Calculated properties

We ran DFT-r2SCAN on tetragonal La2Ir3PtAl4 (space group P-4m2, #115) and found that its CIE L* is 76, its a* is 2, its b* value is -6 and its CIE 1976 a,b chroma is 6.
When tetragonal Mg2AlSi2 (space group P4/mbm, #127) is calculated with DFT-r2SCAN, the CIE L* is 81, the a* is -4, the b* value is -8 and the CIE 1976 a,b chroma is 9.